r2SCAN+rVV10 run on Ir4Cd2B3 (Imm2) finished: volume = 13.0 Å³ per atom
PBE-D3 run on Zn ZIF with F at position 2 and H at 4 and 5 finished: stiffness under even strain = 6.93 GPa, density = 0.958 g/cm³
r2SCAN run on Hf2PbB (P63/mmc) finished: net moment = 0.00 μB per atom
r2SCAN+rVV10 run on RaBeSe2 (C2/c) finished: net moment = 0.00 μB per atom
LDA run on La/MgSe(3 ML)/InP(110) finished: electron barrier = 0.352 eV, work of separation = 1.18 J/m²
r2SCAN run on GaAs grown at 850 °C with anion share 0.5, incorporating 30% AlAs and 10^19.65 beryllium atoms per cm³ finished: log10 of the holes per cm³ = 19.65, acceptor level = 0.0315 eV, supersaturation = -0.362 eV
r2SCAN+rVV10 run on CsPt2Sb2 (I4/mmm) finished: volume = 29.1 Å³ per atom
r2SCAN run on copper(II) dichromate (C2/c) finished: computed band gap = 0.94 eV